Simulation summary

Crystal; Space group; System; Functional; Result
Be2CuScTe4; I-42m; -; DFT-PBEsol; static relative permittivity 11
Ca4PCl5; #12; +1% uniaxial strain parallel to [100]; DFT-r2SCAN; "cell parameter a 17.67 Å; b lattice parameter 4.097 Å; c-axis length 7.980 Å; density 2.211 g/cm3; mean NN distance 2.792 Å; minimum distance from Ca to its nearest neighbors 2.728 Å"
211 MAX phase vanadium aluminum carbide; -; (11-20)-plane biaxial strain: -1.5%; MACE-MPA-0 (machine-learned potential); volume per atom 12 Å^3/atom
GeTe2 (germanium ditelluride); #43; +3% biaxial strain in (001), no Poisson relaxation; DFT-PBEsol; "E_strained − E_unstrained 7.617 meV/atom; average in-plane stress (σxx + σyy)/2 (tensile > 0) 1.067 GPa"
L12 NbRu3; Pm-3m; -; SCAN+rVV10; volume per atom 14 Å^3/atom
ZnGaAlS2O2; C2; -2% biaxial strain in the (001) plane; DFT (LDA); volume per atom 15 Å^3/atom
Zr2Ta2CN; #156; -; DFT-r2SCAN; formation enthalpy -0.9 eV atom⁻¹
Pt3NiLa4Si4; #5; at 1 GPa; DFT-HSE06; electronic density of states near the Fermi level (within about 0.4 eV) 0.507 states/eV per atom